DFT results

Formula & Space group & Functional & B_0 [GPa] \\
\hline
rhombohedral Ti₂PtAl₃ & R-3m & HSE & 152 \\